Computed values

v2-sregTM run on Ti6AlAs2 (space group P-62m), cadmium-on-aluminum substitution (Cd_Al), with 16.7% cadmium finished: electronic density of states near the Fermi level (within about 0.4 eV) = 0.648 states/eV per atom
DFT-r2SCAN run on Y4Pt4GaSn (space group P4/m) finished: electronic density of states near the Fermi level (within about 0.4 eV) = 0.545 states/eV per atom
DFT-PBEsol run on Zr5BN4 (space group I4/m), hafnium-on-zirconium substitution (Hf_Zr) (next to 1 B and 5 N), 1 out of 15 finished: electronic density of states near the Fermi level (within about 0.4 eV) = 0.278 states/eV per atom
BEEF-vdW run on WCr3 (space group Fm-3m), neutral Cr vacancy (next to 8 Cr), 32-atom cell (remark: doubtful) finished: electronic density of states near the Fermi level (within about 0.4 eV) = 0.794 states/eV per atom
r2SCAN+SOC run on SrMg2SnSi (space group I4mm), germanium-on-tin substitution (Ge_Sn), 1 out of 5 finished: electronic density of states near the Fermi level (within about 0.4 eV) = 0.292 states/eV per atom
r2SCAN+SOC run on Pt2Cu3Zn3 (space group Pmmm), neutral Cu-on-Pt antisite, 32-atom cell finished: electronic density of states near the Fermi level (within about 0.4 eV) = 0.306 states/eV per atom
DFT-r2SCAN run on TaMoS3Te (space group Imm2), neutral antisite tantalum on the molybdenum sublattice (Ta_Mo), periodic cell with 24 atoms (remark: doubtful: the cells may differ in a second way, such as a distortion that only some of them made, so their differences needn't come from the stated change) finished: electronic density of states near the Fermi level (within about 0.4 eV) = 0.346 states/eV per atom
WC run on TaCoAl5 (space group P4/mmm), ruthenium-on-cobalt substitution (Ru_Co), 1 out of 4 finished: electronic density of states near the Fermi level (within about 0.4 eV) = 0.466 states/eV per atom
v2-sregTM run on Hf3Fe2Cu (space group P4/mmm), nickel-on-iron substitution (Ni_Fe), 1 out of 8 finished: electronic density of states near the Fermi level (within about 0.4 eV) = 0.673 states/eV per atom
HSEsol run on NbRu4CuAl4 (space group Amm2), neutral antisite aluminum on the ruthenium sublattice (Al_Ru) (next to 4 Al, 4 Nb and 6 Ru), periodic cell with 40 atoms finished: electronic density of states near the Fermi level (within about 0.4 eV) = 0.238 states/eV per atom
DFT-HSE06 run on Ca2Sc2Sb2P (space group I4/mmm), neutral Sc vacancy, 35-atom cell finished: electronic density of states near the Fermi level (within about 0.4 eV) = 0.312 states/eV per atom
DFT-HSE06 run on La5SnGe2 (space group Fmmm), neutral La vacancy (8-fold site), 32-atom cell finished: electronic density of states near the Fermi level (within about 0.4 eV) = 0.705 states/eV per atom
DFT-PBEsol run on CaCu2O3 (space group Pmmn), tantalum-on-calcium substitution (Ta_Ca), 1 out of 8 finished: electronic density of states near the Fermi level (within about 0.4 eV) = 0.343 states/eV per atom
DFT-HSE06 run on Nb2VAu2 (space group I4/mmm) finished: electronic density of states near the Fermi level (within about 0.4 eV) = 0.543 states/eV per atom
DFT-PBEsol run on Pd2Si (space group Fm-3m), Bi substituting for Si, 1 in 8 finished: electronic density of states near the Fermi level (within about 0.4 eV) = 0.512 states/eV per atom
DFT-r2SCAN run on Cu3SbSe4 (space group I-42m), Pt substituting for Cu (site 2 of 2), 1 in 12 finished: electronic density of states near the Fermi level (within about 0.4 eV) = 0.403 states/eV per atom